DFT results

1. [WO2(C2H4NO2)(OH)(H2O)] dissolved in water, octahedral, singlet, ligand bound by 1 O on N and 1 carbonyl O, protonated at amide N; ligand, in any protonation state: acetohydroxamate: B3LYP-D4/C-PCM with 12 explicit outer waters mean bond length from W to the ligand's O on N 2.058 Å, mean bond length from W to the ligand's carbonyl O 2.211 Å, d_avg(W=O) 1.750 angstrom, W–O(H) bond length (avg.) 1.880 angstrom, mean W–O(H2O) bond length 2.269 angstrom, number of hydrogen bonds donated to outer-sphere water molecules 4